First-principles data

reaction Al(CH2CHCH2)(N(CH3)2)2* → Al(N(CH3)2)2* + CH2CHCH2* on Al/Rh-terminated RhAl(110) | rev-vdW-DF2 | breaking Al-C bond distance at the TS 2.52 Å | ν‡ (magnitude of the imaginary frequency, fixed slab) 116 cm⁻¹ | Bader charge on the adsorbate in the transition state (net) -0.32 e | ΔZPE‡ (forward) -0.06 eV
the reaction Al(CH3)3I* → Al(CH3)2I* + CH3* on Mo(110) | rev-vdW-DF2 (remark: a reactant or product has no intact minimum; further bonds break past the saddle) | breaking Al-C bond distance at the TS 2.68 Å | ν‡ (magnitude of the imaginary frequency, fixed slab) 63 cm⁻¹ | Bader charge on the adsorbate in the transition state (net) -0.55 e | ΔZPE‡ (forward) 0.00 eV
breakdown of Al(C2H5)2Cl already adsorbed on Al/Ni-terminated NiAl(110) into Al(C2H5)Cl* and C2H5* | rev-vdW-DF2 | breaking Al-C bond distance at the TS 2.86 Å | ν‡ (magnitude of the imaginary frequency, fixed slab) 82 cm⁻¹ | Bader charge on the adsorbate in the transition state (net) -0.24 e | ΔZPE‡ (forward) -0.01 eV
reaction Al(CH3CH(CH2)CH3)3* → Al(CH3CH(CH2)CH3)2* + CH3CH(CH2)CH3* on Al-terminated θ-CuAl2(001) precovered with 1.6 dmap per nm², 1.83 nm² cell, dmap: 1-dimethylamino-2-propoxide | rev-vdW-DF2 (remark: the surface itself rearranges; the layer rearranges into a higher form than its reference, and a lower one may exist) | breaking Al-C bond distance at the TS 2.41 Å | ν‡ (magnitude of the imaginary frequency, fixed slab) 63 cm⁻¹
breakdown of Al(C2H5)I2 already adsorbed on Al/Sc-terminated Al3Sc(111) into AlI2* and C2H5* | rev-vdW-DF2 | breaking Al-C bond distance at the TS 2.52 Å | ν‡ (magnitude of the imaginary frequency, fixed slab) 135 cm⁻¹ | Bader charge on the adsorbate in the transition state (net) -1.28 e | ΔZPE‡ (forward) -0.04 eV
the reaction AlH(CH3)2Cl* → AlH(CH3)Cl* + CH3* on Al-terminated γ-TiAl(110) | rev-vdW-DF2 (remark: a lower path, on which other bonds change too, may exist; further bonds break past the saddle) | breaking Al-C bond distance at the TS 2.57 Å | ν‡ (magnitude of the imaginary frequency, fixed slab) 115 cm⁻¹ | Bader charge on the adsorbate in the transition state (net) -1.72 e | ΔZPE‡ (forward) 0.03 eV
Al(CH3)(ads) → Al(ads) + CH3(ads) on Ru(0001) | rev-vdW-DF2 | breaking Al-C bond distance at the TS 2.50 Å | ν‡ (magnitude of the imaginary frequency, fixed slab) 166 cm⁻¹ | Bader charge on the adsorbate in the transition state (net) 0.78 e | ΔZPE‡ (forward) -0.05 eV
reaction Al(C2H5)2(Cp)* → Al(C2H5)(Cp)* + C2H5* on Al/Ir-terminated IrAl(110) | rev-vdW-DF2 | breaking Al-C bond distance at the TS 3.54 Å | ν‡ (magnitude of the imaginary frequency, fixed slab) 60 cm⁻¹ | Bader charge on the adsorbate in the transition state (net) -0.05 e | ΔZPE‡ (forward) -0.08 eV
decomposition of surface-bound Al(CH3)2ClF to surface-bound Al(CH3)ClF and CH3 on aluminum-terminated Al3Ta(110) | rev-vdW-DF2 | breaking Al-C bond distance at the TS 2.26 Å | ν‡ (magnitude of the imaginary frequency, fixed slab) 44 cm⁻¹ | Bader charge on the adsorbate in the transition state (net) -1.09 e | ΔZPE‡ (forward) 0.00 eV
reaction Al(EtCp)I* → AlI* + (EtCp)* on Al/Co-terminated CoAl(110) | rev-vdW-DF2 | breaking Al-C bond distance at the TS 3.19 Å | ν‡ (magnitude of the imaginary frequency, fixed slab) 67 cm⁻¹ | Bader charge on the adsorbate in the transition state (net) -0.27 e | ΔZPE‡ (forward) -0.01 eV